Calculated properties

P migration along the fcc Rh Σ11 (113)[1-10] symmetric tilt GB by DFT-PBEsol (remark: the same calculation in r2SCAN missed its lab check) → migration barrier of the pair of substitutional P and a vacancy on Rh sites (along [1-10]) 1.18 eV, migration barrier of the pair of substitutional P and a vacancy on Rh sites (along [33-2]) 1.39 eV, migration barrier of the P interstitial or interstitialcy (along [1-10]) 2.32 eV, migration barrier of the P interstitial or interstitialcy (along [33-2]) 2.87 eV
P diffusion along the coincidence-site-lattice interface between Rh(111) and β-Si3N4(0001), near-coincidence 25:3 cell, rotated through 30°, Si3N4 layer under 2% and 2% in-plane strain by DFT-r2SCAN (remark: this method missed its lab check; an idealized interface) → migration barrier of the pair of substitutional P and a vacancy on Rh sites (along [-101]) 1.74 eV, migration barrier of the pair of substitutional P and a vacancy on Rh sites (along [1-21]) 1.74 eV, migration barrier of the P interstitial or interstitialcy (along [-101]) 1.04 eV, migration barrier of the P interstitial or interstitialcy (along [1-21]) 1.04 eV